Computed values

Formula & Symmetry & Case & Functional & Result \\
\hline
zinc cyanamide(100) surface & Cmc2$_{1}$ & - & r²SCAN & specific surface energy 0.48 J/m^2 \\
Sc2HfB6 & R-3m & - & r2SCAN+rVV10 & shear modulus of elasticity 228 GPa; E 507 GPa \\
actinium zirconium niobium oxide (AcZrNbO$_{6}$) & P2/m & - & PBE0 & static dielectric constant κ 24.5 \\
Ga$_{7}$AsN$_{6}$ & R3 & - & r²SCAN & theoretical density 6.08 g/cm3; formation energy with respect to competing phases 151 meV/atom; crystal binding energy relative to isolated atoms 4.15 eV atom⁻¹ \\
ScZr4Os5 & P4/m & (121) surface & r²SCAN & workfunction 4.34 eV \\
TaAg$_{2}$NaSeS$_{3}$(101) surface & Pmn2$_{1}$ & - & r2SCAN+rVV10 & specific surface energy 0.32 J/m^2 \\
TaGeSi(102) surface & I4mm & - & r²SCAN & specific surface energy 1.89 J/m^2 \\
magnesium platinum oxide (Mg$_{2}$Pt$_{3}$O$_{8}$) & P6$_{3}$mc & - & r²SCAN & bulk modulus B$_{0}$ 145 GPa \\
intermetallic Hf$_{2}$Zr$_{2}$CuHg(103) surface & P4/mmm & - & r²SCAN & workfunction 4.18 eV \\
KNaAuSb & Pmmn & - & r2SCAN+rVV10 & magnetic moment 0.00 μB/atom \\
intermetallic BaTlBi & F$\bar{4}$3m & - & HSE & theoretical minimum direct band gap 1.07 eV \\
orthorhombic-II zirconium dioxide & - & - & r²SCAN & magnetic moment 0.00 μB/atom \\